## monoclinic ordered In₀.₅Ga₀.₂₅Al₀.₂₅As₀.₅P₀.₅ [Cm, monoclinic], SL with (m, n) = (4, 4)
PET-OMat-S (machine-learned potential) results
volume: 25 Å3/atom

## tetragonal ordered Al₂Sb₀.₅As₀.₅Bi [P4̄m2, tetragonal], SL with (m, n) = (1, 1)
r2SCAN+D3(BJ) results
remark: doubtful: it includes the strain energy of another functional's geometry
E_f: -0.2 eV/atom